Relaxed structures from a DFT study of acac adsorbed on Al-terminated RuAl(100) precovered with 7.4 Al per nm²

They can include metastable forms and reference structures, such as a clean host or a free molecule. Learned potentials proposed many of the starting structures, and made any amorphous part.

A slab (Al84C5H7O2Ru54), relaxed in rev-vdW-DF2 with the first 72 atoms held:
152
Lattice="12.6974 0 0 0 12.6974 0 0 0 27.5" pbc="T T F"
Al 0 0 6
Al 4.233 0 6
Al 8.465 0 6
Al 2.116 2.116 6
Al 6.349 2.116 6
Al 10.581 2.116 6
Al 0 4.233 6
Al 4.233 4.233 6
Al 8.465 4.233 6
Al 2.116 6.349 6
Al 6.349 6.349 6
Al 10.581 6.349 6
Al 0 8.465 6
Al 4.233 8.465 6
Al 8.465 8.465 6
Al 2.116 10.581 6
Al 6.349 10.581 6
Al 10.581 10.581 6
Ru 2.116 0 7.496
Ru 6.349 0 7.496
Ru 10.581 0 7.496
Ru 0 2.116 7.496
Ru 4.233 2.116 7.496
Ru 8.465 2.116 7.496
Ru 2.116 4.233 7.496
Ru 6.349 4.233 7.496
Ru 10.581 4.233 7.496
Ru 0 6.349 7.496
Ru 4.233 6.349 7.496
Ru 8.465 6.349 7.496
Ru 2.116 8.465 7.496
Ru 6.349 8.465 7.496
Ru 10.581 8.465 7.496
Ru 0 10.581 7.496
Ru 4.233 10.581 7.496
Ru 8.465 10.581 7.496
Al 0 0 8.993
Al 4.233 0 8.993
Al 8.465 0 8.993
Al 2.116 2.116 8.993
Al 6.349 2.116 8.993
Al 10.581 2.116 8.993
Al 0 4.233 8.993
Al 4.233 4.233 8.993
Al 8.465 4.233 8.993
Al 2.116 6.349 8.993
Al 6.349 6.349 8.993
Al 10.581 6.349 8.993
Al 0 8.465 8.993
Al 4.233 8.465 8.993
Al 8.465 8.465 8.993
Al 2.116 10.581 8.993
Al 6.349 10.581 8.993
Al 10.581 10.581 8.993
Ru 2.116 0 10.489
Ru 6.349 0 10.489
Ru 10.581 0 10.489
Ru 0 2.116 10.489
Ru 4.233 2.116 10.489
Ru 8.465 2.116 10.489
Ru 2.116 4.233 10.489
Ru 6.349 4.233 10.489
Ru 10.581 4.233 10.489
Ru 0 6.349 10.489
Ru 4.233 6.349 10.489
Ru 8.465 6.349 10.489
Ru 2.116 8.465 10.489
Ru 6.349 8.465 10.489
Ru 10.581 8.465 10.489
Ru 0 10.581 10.489
Ru 4.233 10.581 10.489
Ru 8.465 10.581 10.489
Al 4.232 -0.001 11.946
Al 6.344 10.582 11.939
Al 8.475 0.034 11.957
Al 12.692 0.001 11.968
Al 2.11 2.123 11.955
Al 6.366 2.128 11.97
Al 10.579 2.099 11.968
Al 4.236 4.243 11.969
Al 8.446 4.237 11.979
Al 12.692 4.214 11.956
Al 6.355 6.337 11.976
Al 10.551 6.344 11.965
Al 2.134 6.351 11.95
Al 8.474 8.447 11.957
Al 0.003 8.487 11.951
Al 4.226 8.459 11.957
Al 2.112 10.576 11.962
Al 10.597 10.573 11.96
Ru 0.009 6.368 13.418
Ru 6.365 0.012 13.497
Ru 4.243 2.135 13.49
Ru 12.696 2.111 13.54
Ru 6.348 4.229 13.542
Ru 10.537 4.196 13.495
Ru 2.111 4.27 13.539
Ru 4.213 6.353 13.521
Ru 2.117 8.463 13.518
Ru 6.336 8.458 13.483
Ru 10.61 8.455 13.541
Ru 0.002 10.571 13.525
Ru 4.227 10.566 13.505
Ru 8.485 10.623 13.454
Ru 2.108 12.68 13.498
Ru 10.582 12.686 13.524
Ru 8.469 2.125 13.577
Ru 8.453 6.326 13.619
Al 4.234 0.005 14.731
Al 2.139 2.117 14.741
Al 8.456 8.548 14.71
Al 6.372 10.575 14.737
Al 12.651 4.286 14.77
Al 10.649 6.28 14.794
Al 8.482 0.007 14.879
Al 6.35 2.124 14.872
Al 10.593 2.084 14.867
Al 4.254 4.248 14.875
Al 6.272 6.35 14.853
Al 2.1 6.394 14.885
Al 4.222 8.449 14.87
Al 0.045 8.46 14.88
Al 2.104 10.558 14.865
Al 10.589 10.593 14.867
Al 12.686 12.648 14.857
Al 8.43 4.187 14.976
Al 8.451 6.565 16.513
Al 10.531 8.354 16.528
Al 2.209 0.015 16.631
Al 0.193 2.022 16.607
Al 2.034 4.193 16.58
Al 6.419 8.509 16.647
Al 4.299 10.642 16.625
Al 6.264 12.627 16.627
Al 4.187 2.037 16.663
Al 12.683 6.346 16.737
Al 8.41 10.526 16.689
O 8.428 4.733 16.795
Al 11.195 3.957 17.024
H 8.514 2.181 17.636
C 9.347 4.178 17.849
O 11.827 5.364 18.211
C 8.671 2.945 18.416
H 7.686 3.197 18.849
C 9.573 5.242 18.877
C 10.804 5.786 19.038
H 9.295 2.494 19.203
H 11.56 7.728 19.508
H 8.77 5.525 19.571
C 11.193 6.826 20.029
H 12.016 6.461 20.662
H 10.341 7.105 20.661
